DFT results

With rev-vdW-DF2, we obtain for CH3CH(CH3)OH adsorbed on ethylbenzene-precovered Ru(0001) (1.3 PhEt/nm²) (1.59 nm² cell, PhEt: ethylbenzene) (remark: this method missed its lab check on clean surfaces; the clean surface's cell may differ in width) a change in adsorption energy from the clean surface (positive if weaker) of 0.13 eV.

With LAK on r2SCAN geometries, we obtain for an In atom (bonded to 5 O; to 6 O without the defect; 2.32 Å from the defect) at an O vacancy (charge +2; the missing O was bonded to 2 In, 1 Ga and 1 Zn; nearest metals Ga at 2.2 Å, In at 2.3 Å, In at 2.6 Å, Zn at 3.7 Å and Zn at 3.7 Å) in reduced-density amorphous InGaZnO4 (ρ = 5.53 g cm⁻³) (remark: such values missed their lab check, which had only other elements; a learned potential made the glass; includes a lasting rearrangement of the glass) a quadrupole coupling C_Q of ¹¹⁵In of 118 MHz.